{"formula": "Ba5Sb4Te3", "sg": "P-3m1", "xc": "r2SCAN+rVV10", "bulk modulus [GPa]": 35}
{"formula": "trigonal Pa2KP3", "sg": "P-3m1", "xc": "r2SCAN", "density [g/cm³]": 6.41, "energy above competing phases [meV/atom]": 36, "cohesive energy [eV/atom]": 5.13, "states at Fermi level [per eV per atom]": 0.76}
{"formula": "cubic Zn15GeSe16", "sg": "I-43m", "xc": "HSE06", "magnetic moment [μB per atom]": 0.00}
{"formula": "(110)-oriented cubic ZnCs4Se3 surface", "sg": "P2_13", "xc": "r2SCAN+rVV10", "surface energy [J/m²]": 0.30}
{"formula": "(111)-oriented monoclinic LuGdRb2O4 surface", "sg": "P2/m", "xc": "r2SCAN+rVV10", "ionization energy [eV]": 3.57}
{"formula": "Ti33N40", "sg": "P4/m", "case": "(001) surface, slab: large", "xc": "RPBE", "adsorption energy of H by RPBE [eV]": -0.65}
{"formula": "orthorhombic Cr2B9P13", "sg": "Amm2", "xc": "r2SCAN", "shear modulus [GPa]": 141, "Young's modulus [GPa]": 319}
{"formula": "orthorhombic InPO4", "sg": "Pmn2_1", "xc": "a search for surface states (r2SCAN)", "calculated part of the gap that surface states fill [eV]": 0.52, "calculated reach of filled surface states into the gap [eV]": 0.52, "calculated reach of empty surface states into the gap [eV]": 0.00}
{"formula": "trigonal Cu5O3", "sg": "P-3m1", "xc": "r2SCAN", "density [g/cm³]": 5.87, "energy above competing phases [meV/atom]": 103, "cohesive energy [eV/atom]": 3.97, "states at Fermi level [per eV per atom]": 0.52}
{"formula": "hexagonal Fe2Mn3Ge3", "sg": "P6_3/mcm", "xc": "r2SCAN", "volume [Å³ per atom]": 13.7}
{"formula": "SrZn2N2", "sg": "P-3m1", "xc": "HSE06", "volume [Å³ per atom]": 13.4}
{"formula": "tetragonal AcSr4AsSe4", "sg": "P4/nmm", "case": "neutral selenium monovacancy, Se-rich chemical potentials", "xc": "r2SCAN+rVV10", "formation energy [eV]": 4.55}
{"formula": "(10-13)-oriented trigonal Co5Ge surface", "sg": "P-3m1", "xc": "r2SCAN", "surface energy [J/m²]": 2.17}
{"formula": "(0001)-oriented rhombohedral Cd2Ti2B3 surface", "sg": "R-3m", "xc": "r2SCAN", "remark": "on (0001), nearest to Cd", "barrier to splitting gaseous H2 in r2SCAN [eV]": 1.71, "transition-state energy for splitting H2 in r2SCAN [eV]": 1.71}
{"formula": "CsY3Hf2O9", "sg": "R-3m", "xc": "r2SCAN+rVV10", "density [g/cm³]": 6.88, "energy above competing phases [meV/atom]": 64, "cohesive energy [eV/atom]": 7.15}
{"formula": "Y2Be2O5", "sg": "P-1", "xc": "r2SCAN", "hole self-trapping energy [eV]": 1.08, "depth of the self-trapped hole's level [eV]": 2.60}
{"formula": "cubic Sn3Al2Zn3As8", "sg": "I-43m", "xc": "r2SCAN+rVV10", "volume [Å³ per atom]": 24.5}
{"formula": "BaNb2WO6", "sg": "P-62m", "xc": "G₀W₀@r2SCAN (with r2SCAN's spin-orbit coupling added)", "calculated least direct gap by G0W0 with spin-orbit coupling [eV]": 2.46, "calculated excess of the least direct gap over the band gap by G0W0 with spin-orbit coupling [eV]": 0.12}
{"formula": "Ac2O2Te", "sg": "I4/mmm", "xc": "r2SCAN", "volume [Å³ per atom]": 24.7}
{"formula": "KAsF6", "sg": "R-3", "xc": "r2SCAN", "shear modulus [GPa]": 11, "Young's modulus [GPa]": 28}
{"formula": "monoclinic MnAs2F12", "sg": "P2_1", "xc": "r2SCAN+U+rVV10", "remark": "the magnetic order is undecided", "magnetic moment [μB per atom]": 0.33}
{"formula": "hexagonal V4P3S", "sg": "P6_3/mmc", "xc": "r2SCAN", "bulk modulus [GPa]": 117}
{"formula": "MgFe7Sc15InS32", "sg": "R3m", "xc": "r2SCAN", "largest atomic moment [μB]": 3.34, "magnetisation [T]": 0.04, "lead of parallel spins over the best other order [meV per magnetic atom]": -12.4}
{"formula": "Ni3Zn2Ge4", "sg": "P-3m1", "xc": "r2SCAN", "volume [Å³ per atom]": 14.8}